Calculated properties

r²SCAN+D3(BJ)-ATM predicts that Hf$_{2}$H$_{4}$Se$_{3}$S (Cm, no. 8) (remark: doubtful: the cell and its end members may not have kept one structure) has a mixing energy relative to HfH$_{2}$Se$_{2}$ and HfH$_{2}$S$_{2}$ in the C2/m structure of 0.436 meV atom⁻¹.
HSE06+D3(BJ) predicts that Hf2H4SeS3 (Cm) (remark: doubtful: the cell and its end members may not have kept one structure) has a mixing energy relative to HfH$_{2}$Se$_{2}$ and HfH$_{2}$S$_{2}$ in the C2/m structure of 0.420 meV atom⁻¹.